Q: What does PBE+D3(BJ) give for an ultrathin sheet of ordered Hf₀.₅Zr₀.₅S₁.₅Se₀.₅ in Pm (1 monolayer)?
A: The average nearest-neighbor distance is 2.563 Å, the thickness d from the bottommost to the topmost atom is 3.078 Å, the unit-cell parameter a is 3.660 Å and the cell length b is 6.326 Å.

Q: What does DFT (PBEsol) give for fcc Cd(111) (7.6 Å slab)?
A: The average nearest-neighbor distance is 3.083 Å, the distance between the top and bottom atomic planes of the slab is 5.150 Å and the shortest interatomic contact is 3.083 Å.

Task: estimate the DFT (PBEsol) result for a (010) surface slab of InSn intermetallic (approximately 10 Å thick, {110} in cubic notation, with thallium replacing the outermost indium).
Answer: average nearest-neighbor distance 3.153 Å, thickness d from the bottommost to the topmost atom 8.423 Å and minimum distance d_min from a substitution site to any atom in the rest of the slab 3.283 Å

Task: estimate the r2SCAN meta-GGA result for the (11-20) surface of CdZnTe2 in P3m1 (6.6 Å film).
Answer: average nearest-neighbor distance 2.651 Å, distance between the top and bottom atomic planes of the slab 4.974 Å and shortest interatomic contact 2.577 Å

Q: What does DFT (PBEsol) give for a (001) surface slab of AlN (aluminum nitride) (approx. thickness 10 Å, In instead of the outermost Al)?
A: The average nearest-neighbor distance is 2.028 Å, the thickness d from the bottommost to the topmost atom is 8.827 Å and the minimum distance d_min from a substitution site to any atom in the rest of the slab is 2.035 Å.

Q: What does DFT (PBE) give for D019 Mg₀.₂₅Cd₀.₇₅(0001) (7.6 Å slab)?
A: The average nearest-neighbor distance is 3.146 Å, the distance between the top and bottom atomic planes of the slab is 5.318 Å and the shortest interatomic contact is 3.142 Å.

Q: What does DFT (PBE) give for the (100) surface of marcasite-type RuTe2 in Pnnm (10.7 Å film)?
A: The average nearest-neighbor distance is 2.586 Å, the distance between the top and bottom atomic planes of the slab is 10.27 Å and the shortest interatomic contact is 2.522 Å.

Task: estimate the r2SCAN meta-GGA result for vacancy-ordered double perovskite Rb₂TeCl₆(111) (6.1 Å slab).
Answer: average nearest-neighbor distance 2.743 Å, distance between the top and bottom atomic planes of the slab 2.919 Å and shortest interatomic contact 2.552 Å

Q: What does DFT (PBEsol) give for ordered AlAs₀.₅Sb₀.₅(010) in Cm (5.3 Å slab)?
A: The average nearest-neighbor distance is 2.678 Å, the distance between the top and bottom atomic planes of the slab is 3.673 Å and the shortest interatomic contact is 2.624 Å.

Q: What does DFT (PBEsol) give for a (11-20)-oriented surface of ScInGaN₃ (scandium indium gallium nitride) in P3m1 (6.3 Å slab)?
A: The average nearest-neighbor distance is 2.034 Å, the distance between the top and bottom atomic planes of the slab is 4.915 Å and the shortest interatomic contact is 1.911 Å.

Task: estimate the DFT (PBEsol) result for the (11-20) surface of CuPt-ordered In2PAs in R3m (6.3 Å film).
Answer: average nearest-neighbor distance 2.558 Å, distance between the top and bottom atomic planes of the slab 4.836 Å and shortest interatomic contact 2.514 Å

Q: What does DFT (PBE) give for a (111)-oriented surface of CuAl₃ intermetallic in Pm-3m (11.4 Å slab)?
A: The average nearest-neighbor distance is 2.692 Å, the distance between the top and bottom atomic planes of the slab is 9.002 Å and the shortest interatomic contact is 2.657 Å.

Q: What does DFT (PBE) give for the (001) surface of HfTi4N5 in Immm (7.6 Å film)?
A: The average nearest-neighbor distance is 2.033 Å, the distance between the top and bottom atomic planes of the slab is 6.067 Å and the shortest interatomic contact is 1.996 Å.

Task: estimate the DFT (PBEsol) result for rocksalt SnSe(110) in Fm-3m (14.9 Å slab).
Answer: average nearest-neighbor distance 2.865 Å, distance between the top and bottom atomic planes of the slab 12.38 Å and shortest interatomic contact 2.810 Å

Task: estimate the DFT (PBEsol) result for a (001)-oriented surface of HfTi₂N₃ (hafnium titanium nitride) in Immm (18.3 Å slab).
Answer: average nearest-neighbor distance 2.107 Å, distance between the top and bottom atomic planes of the slab 16.73 Å and shortest interatomic contact 2.006 Å

Task: estimate the PBE+D3(BJ) result for an ultrathin sheet of ordered Sb₂S₀.₅Se₀.₅Te₂ in Cm (2 layers thick).
Answer: average nearest-neighbor distance 2.896 Å, thickness d from the bottommost to the topmost atom 17.07 Å and average spacing between neighboring layers 9.764 Å

Task: estimate the DFT (PBEsol) result for face-centered cubic Ni(001) (3.5 Å slab).
Answer: average nearest-neighbor distance 2.366 Å, distance between the top and bottom atomic planes of the slab 1.612 Å and shortest interatomic contact 2.366 Å

Q: What does DFT (PBE) give for the (100) surface of eta2-AlCu in C2/m (18.9 Å film)?
A: The average nearest-neighbor distance is 2.473 Å, the distance between the top and bottom atomic planes of the slab is 17.35 Å and the shortest interatomic contact is 2.410 Å.

Task: estimate the DFT (PBEsol) result for an ultrathin sheet of NbSnS₄ (niobium tin sulfide).
Answer: average nearest-neighbor distance 2.486 Å, thickness d from the bottommost to the topmost atom 2.893 Å, Sn–neighbour distance averaged over the 6 closest atoms 2.589 Å and Nb–neighbour distance averaged over the 6 closest atoms 2.472 Å

Q: What does DFT (PBE) give for Pb₃SSeTe(11-20) in P3m1 (4.4 Å slab)?
A: The average nearest-neighbor distance is 2.826 Å, the distance between the top and bottom atomic planes of the slab is 2.469 Å and the shortest interatomic contact is 2.726 Å.

Task: estimate the DFT (PBEsol) result for the (001) surface of MoAlB MAB phase in Cmcm (6.2 Å film).
Answer: average nearest-neighbor distance 2.153 Å, distance between the top and bottom atomic planes of the slab 4.854 Å and shortest interatomic contact 1.758 Å

Q: What does DFT (PBEsol) give for the (11-20) surface of SnGe4STe4 in R3m (8.4 Å film)?
A: The average nearest-neighbor distance is 2.693 Å, the distance between the top and bottom atomic planes of the slab is 6.516 Å and the shortest interatomic contact is 2.437 Å.

Task: estimate the DFT (PBEsol) result for Ge₃C(100) in P-4m2 (9.1 Å slab).
Answer: average nearest-neighbor distance 2.142 Å, distance between the top and bottom atomic planes of the slab 8.639 Å and shortest interatomic contact 1.925 Å

Task: estimate the DFT-LDA result for D022 TiAl₃(100) (7.6 Å slab).
Answer: average nearest-neighbor distance 2.675 Å, distance between the top and bottom atomic planes of the slab 5.776 Å and shortest interatomic contact 2.658 Å

Q: What does DFT (PBE) give for the (110) surface of zinc-blende CdTe in F-43m (4.7 Å film)?
A: The average nearest-neighbor distance is 2.786 Å, the distance between the top and bottom atomic planes of the slab is 2.847 Å and the shortest interatomic contact is 2.786 Å.

Q: What does DFT (PBE) give for an ultrathin sheet of Bi₂Sc₃InSb₂Te₁₂?
A: The average nearest-neighbor distance is 2.944 Å, the thickness d from the bottommost to the topmost atom is 7.310 Å, the unit-cell parameter a is 8.544 Å, the cell length b is 15.03 Å, the In–neighbour distance averaged over the 6 closest atoms is 3.069 Å and the Sc–neighbour distance averaged over the 6 closest atoms is 2.971 Å.

Q: What does DFT-LDA give for the (100) surface of HfSnO4 in Cmmm (13.4 Å film)?
A: The average nearest-neighbor distance is 2.009 Å, the distance between the top and bottom atomic planes of the slab is 12.84 Å and the shortest interatomic contact is 1.943 Å.

Task: estimate the DFT (PBEsol) result for a (110)-oriented surface of RuCoAl₂ intermetallic in P4/mmm (10.3 Å slab).
Answer: average nearest-neighbor distance 2.469 Å, distance between the top and bottom atomic planes of the slab 8.295 Å and shortest interatomic contact 2.391 Å

Task: estimate the DFT (PBE) result for α-Sc(10-10) (14.4 Å slab).
Answer: average nearest-neighbor distance 3.169 Å, distance between the top and bottom atomic planes of the slab 12.28 Å and shortest interatomic contact 3.111 Å

Q: What does DFT (PBEsol) give for a (010)-oriented surface of CoB (cobalt boride) in Pnma (4.6 Å slab)?
A: The average nearest-neighbor distance is 1.935 Å, the distance between the top and bottom atomic planes of the slab is 2.958 Å and the shortest interatomic contact is 1.833 Å.

Q: What does DFT (PBE) give for a (11-20)-oriented surface of BeZnO₂ (beryllium zinc oxide) in P3m1 (5.9 Å slab)?
A: The average nearest-neighbor distance is 1.650 Å, the distance between the top and bottom atomic planes of the slab is 4.873 Å and the shortest interatomic contact is 1.544 Å.

Q: What does r2SCAN meta-GGA give for the (110) surface of rock-salt YN in Fm-3m (5.1 Å film)?
A: The average nearest-neighbor distance is 2.369 Å, the distance between the top and bottom atomic planes of the slab is 3.275 Å and the shortest interatomic contact is 2.355 Å.